DFT results

Calculations on MoGa2SbO8 [Cmmm] with GGA-PBEsol (remark: not the ground state; doubtful: two programs disagree under PBEsol) yield a near-Fermi-level density of states (DOS, window half-width ≈ 0.4 eV) of 0.158 states/eV per atom, a spin polarisation near the Fermi level of 3.39 % and a maximum local spin moment of 0.076 μ_B. Calculations on zinc at the aluminum position in cubic Y3Ni6Al2 [Im-3m] (1 in every 8 substituted) with GGA-PBEsol yield a near-Fermi-level density of states (DOS, window half-width ≈ 0.4 eV) of 0.630 states/eV per atom. Calculations on aluminum at the tin position in tetragonal HfPd9Sn2 [P4/mmm] (1 in every 4 substituted) with r²SCAN yield a near-Fermi-level density of states (DOS, window half-width ≈ 0.4 eV) of 0.293 states/eV per atom. With HSE, we obtain for tetragonal Ti8Ni2CuAg [I4/mmm] a near-Fermi-level density of states (DOS, window half-width ≈ 0.4 eV) of 0.491 states/eV per atom, a GH of 54.25 GPa, a Young's modulus E in the Hill approximation of 143.9 GPa, a max. Γ phonon freq. (computed cell) of 323.3 cm-1, a mixing energy relative to Ti4NiCu and Ti4NiAg in the P4/mmm structure of 9.845 meV per atom and a ν_VRH of 0.326. Calculations on rhombohedral Ge3Te4 [R-3m] with HISS yield a near-Fermi-level density of states (DOS, window half-width ≈ 0.4 eV) of 0.421 states/eV per atom. With r²SCAN, we obtain for Ba2In5Al3 [C222] a near-Fermi-level density of states (DOS, window half-width ≈ 0.4 eV) of 0.259 states/eV per atom. Calculations on a neutral oxygen vacancy defect (next to 2 Ta) in trigonal Ba3FeTa2O9 [P-3m1] (30-atom supercell) with optB88-vdW yield a near-Fermi-level density of states (DOS, window half-width ≈ 0.4 eV) of 0.274 states/eV per atom, a spin polarisation near the Fermi level of -76.03 %, a total spin magnetic moment of the cell of 7.091 μ_B and a maximum local spin moment of 3.474 μ_B. With HSE, we obtain for monoclinic Sc6BiSe3 [P2_1/m] a near-Fermi-level density of states (DOS, window half-width ≈ 0.4 eV) of 0.494 states/eV per atom. With r²SCAN+rVV10, we obtain for monoclinic 1T'-tungsten telluride a near-Fermi-level density of states (DOS, window half-width ≈ 0.4 eV) of 0.222 states/eV per atom. Calculations on chlorine at the sulfur position (site 2 of 3) in trigonal TaSnS3Se [P3m1] (1 in every 12 substituted) with rev-vdW-DF2 yield a near-Fermi-level density of states (DOS, window half-width ≈ 0.4 eV) of 0.425 states/eV per atom. With HSE, we obtain for a neutral aluminum vacancy defect in cubic Cr6AlP [Pm-3] (32-atom supercell) a near-Fermi-level density of states (DOS, window half-width ≈ 0.4 eV) of 0.507 states/eV per atom. With r²SCAN, we obtain for tetragonal RhIn2 [P4/mmm] a near-Fermi-level density of states (DOS, window half-width ≈ 0.4 eV) of 0.463 states/eV per atom. With HSEsol, we obtain for oxygen at the nitrogen position (site 2 of 3) in hexagonal Zr3Nb2MoN6 [P-6m2] (dopant: O, 16.7%) a near-Fermi-level density of states (DOS, window half-width ≈ 0.4 eV) of 0.263 states/eV per atom. With r²SCAN, we obtain for VIr6Rh [P4/mmm] a near-Fermi-level density of states (DOS, window half-width ≈ 0.4 eV) of 0.884 states/eV per atom. Calculations on tetragonal Ta3B2 [P4/mbm] with HSE12s yield a near-Fermi-level density of states (DOS, window half-width ≈ 0.4 eV) of 0.227 states/eV per atom. With SCAN+rVV10, we obtain for orthorhombic Ti3V2Mo [Cmmm] (remark: not the ground state; doubtful) a near-Fermi-level density of states (DOS, window half-width ≈ 0.4 eV) of 1.473 states/eV per atom. Calculations on iron at the manganese position in tau-manganese aluminum [P4/mmm] (1 in every 16 substituted) with HSE yield a near-Fermi-level density of states (DOS, window half-width ≈ 0.4 eV) of 0.359 states/eV per atom, a spin polarisation near the Fermi level of -34.12 % and a maximum local spin moment of 4.023 μ_B. Calculations on silver at the nickel position in triclinic ScNi2Zn10 [P-1] (1 in every 4 substituted) with GGA-PBEsol yield a near-Fermi-level density of states (DOS, window half-width ≈ 0.4 eV) of 0.426 states/eV per atom. With HSE, we obtain for a neutral iron-on-phosphorus antisite defect in orthorhombic ScFe2CP [Cmcm] (30-atom supercell) a near-Fermi-level density of states (DOS, window half-width ≈ 0.4 eV) of 0.328 states/eV per atom. With HISS, we obtain for a neutral O vacancy in Sc6Ga2O [Fm-3m] (36-atom cell) a near-Fermi-level density of states (DOS, window half-width ≈ 0.4 eV) of 0.848 states/eV per atom. With r²SCAN+rVV10, we obtain for tetragonal Sr2Pd4Zn3Al [P-4m2] a near-Fermi-level density of states (DOS, window half-width ≈ 0.4 eV) of 0.346 states/eV per atom. Calculations on tetragonal Rb2NbCl4Br2 [I4/mmm] with vdW-DF-cx yield a near-Fermi-level density of states (DOS, window half-width ≈ 0.4 eV) of 0.744 states/eV per atom, a GH of 10.72 GPa, a Young's modulus E in the Hill approximation of 27.11 GPa, an elastic tensor component C11 of 34.86 GPa, an elastic tensor component C12 of 7.36 GPa and an elastic tensor component C13 of 14.58 GPa. Calculations on neutral helium in an interstitial position in tetragonal Ta3Nb2Au [P4/mmm] (24-atom supercell) with mBEEF yield a near-Fermi-level density of states (DOS, window half-width ≈ 0.4 eV) of 0.827 states/eV per atom. With r²SCAN+rVV10, we obtain for a neutral molybdenum vacancy defect (site 3 of 3) in monoclinic TiMo3S6Se2 [Pm] (24-atom supercell) (remark: doubtful: the cell, or its vacuum, may be too small for this result) a near-Fermi-level density of states (DOS, window half-width ≈ 0.4 eV) of 0.448 states/eV per atom.